DFT results

Rb2Ni3S4 (Fmmm), -0.75% uniaxial strain along [010] by PBEsol (remark: doubtful) -> static ε_r 10.1
ordered Mg0.5Hg0.5Se (R3m) by SevenNet-l3i5 (machine-learned potential) -> formation enthalpy -0.70 eV/atom